Within DFT (r2SCAN), tetragonal InSc3Zn2 (#123) is found to have a volume of 19.7 Å³ per atom.

Within hybrid DFT (HSE06), monoclinic MgO4Te (#13) is found to have a calculated least direct gap of 3.73 eV, a calculated band gap with spin-orbit coupling of 3.62 eV and a calculated least direct gap with spin-orbit coupling of 3.73 eV.

rhombohedral Al6AuBa2Pd (#166) was studied in DFT (r2SCAN), where its interband ε2 (0.5 eV) equals 21, its interband ε2 (0.75 eV) equals 22, its interband ε2 (1 eV) equals 26, its interband ε2 (1.25 eV) equals 31, its interband ε2 (1.5 eV) equals 32 and its interband ε2 (2 eV) equals 25.

Zr6MoPd (I4/mmm) was studied in DFT (r2SCAN), where its field gradient Vzz (Mo) equals -5.91 ×10²¹ V/m², its field gradient's asymmetry (Mo) equals 0.00, its quadrupole coupling size (Mo) equals 3.15 MHz, its highest NQR line (Mo) equals 0.944 MHz, its field gradient Vzz (Pd) equals 3.64 ×10²¹ V/m² and its field gradient's asymmetry (Pd) equals 0.00.

rhombohedral Hf3N8TaZr4 (#166) was studied in DFT (r2SCAN), where its mean Bader charge (Hf) equals 2.12 e, its mean Bader charge (Zr) equals 1.89 e, its mean Bader charge (Ta) equals 1.99 e and its mean Bader charge (N) equals -1.99 e.

Within r²SCAN+rVV10, trigonal CuTe (copper(II) telluride) (#164) is found to have a wavelength (dip in reflectance) of 420 nm and a reflectance (dip in reflectance) of 15 %.

Within DFT (r2SCAN), tetragonal Au5Ba2In3 (#115) is found to have a calculated band gap of 0.00 eV.

orthorhombic Au5PtSc6 (#71) was studied in DFT (r2SCAN), where its calculated band gap equals 0.00 eV.

Within DFT (r2SCAN), tetragonal FO3Ra2Sc (#107) is found to have an electrons per atom (filled shells, Sc 3d) of 1.3, a band centre from the valence band top (filled shells, Sc 3d) of -1.77 eV, an electrons per atom (filled shells, O 2p) of 5.2, a band centre from the valence band top (filled shells, O 2p) of -1.19 eV, an electrons per atom (filled shells, F 2p) of 5.8 and a band centre from the valence band top (filled shells, F 2p) of -4.18 eV.

Within DFT (r2SCAN), LaCuC (C2/m) is found to have a mean Bader charge (La) of 1.63 e, a mean Bader charge (Cu) of -0.60 e and a mean Bader charge (C) of -1.03 e.

Within r²SCAN+rVV10, YCuSnTe3 (P21/m) is found to have a volume of 29.2 Å³ per atom.

Within hybrid DFT (HSE06), tetragonal Cu2KP (#141) is found to have a calculated least direct gap of 1.41 eV and a calculated band gap with spin-orbit coupling of 1.40 eV.

Within r²SCAN+rVV10, rhombohedral Cl8MgPb3 (#166) is found to have a field gradient Vzz (Pb) of 13.9 ×10²¹ V/m², a field gradient's asymmetry (Pb) of 0.15, a field gradient Vzz (Mg) of 0.34 ×10²¹ V/m², a field gradient's asymmetry (Mg) of 0.00, a quadrupole coupling size (Mg) of 1.65 MHz and a highest NQR line (Mg) of 0.494 MHz.

Within r²SCAN shifted to the HSE06 gap, monoclinic BiO3Y3 (#12) is found to have a refractive index at 589 nm (along b) of 2.83, a refractive index at 589 nm (at 14° from a) of 3.07 and a refractive index at 589 nm (at 42° from c) of 3.50.

tetragonal CoGa2Rh (#123) was studied in DFT (r2SCAN), where its log moment slope with log volume equals 2.46 and its hydrostatic bulk modulus equals 191 GPa.

monoclinic K3PaS6Sr2 (#12) was studied in hybrid DFT (HSE06), where its calculated least direct gap equals 3.45 eV, its calculated band gap with spin-orbit coupling equals 3.35 eV and its calculated least direct gap with spin-orbit coupling equals 3.35 eV.

Within r²SCAN+U, orthorhombic BFe3O6 (#62) is found to have a largest spin moment within a sphere of 3.89 μB, a mean spin splitting in the top 1 eV of filled states of 0.022 eV, a mean spin splitting in the bottom 1 eV of empty states of 0.006 eV and a best other order less best altermagnet of 7.6 meV per magnetic atom.

cubic Cl6CrH8N2 (#225) was studied in r²SCAN+U+rVV10, where its site moments (Cr) equals 2.07 μB and its site moments (Cl) equals -0.04 μB.

Within DFT (r2SCAN), orthorhombic Hf3OZr6 (#36) is found to have a states at the Fermi level per eV per atom of its element (Hf 5d) of 0.47, a states at the Fermi level per eV per atom of its element (Zr 4d) of 0.54 and a states at the Fermi level per eV per atom of its element (O 2p) of 0.020.

orthorhombic Cl2La2OSe (#26) was studied in DFT (r2SCAN), where its distance to the next valence band equals 0.63 eV.

Within DFT (r2SCAN), SrCaPt (Pnma) is found to have a mean Bader charge (Sr) of 1.23 e, a mean Bader charge (Ca) of 1.23 e and a mean Bader charge (Pt) of -2.47 e.

SrInF5 (C2/c) was studied in r²SCAN shifted to the HSE06 gap, where its refractive index at 589 nm (along c) equals 1.41, its refractive index at 589 nm (along b) equals 1.41 and its refractive index at 589 nm (perpendicular to the bc plane) equals 1.42.

Within DFT (r2SCAN), Pd3CuGe2 (Ibam) is found to have a plasma frequency of 5.13 eV, a rms Fermi velocity of 5.74 ×10⁵ m/s, a resistivity times mean free path of 11.5 ×10⁻¹⁶ Ω m², a lowest plasma frequency of 4.48 eV, a highest plasma frequency of 5.70 eV and a resistivity times mean free path along best axis of 10.1 ×10⁻¹⁶ Ω m².

orthorhombic Al2Ca6In (#71) was studied in DFT (r2SCAN), where its resistivity times mean free path along worst axis equals 71.6 ×10⁻¹⁶ Ω m² and its spin polarisation of current equals 16 %.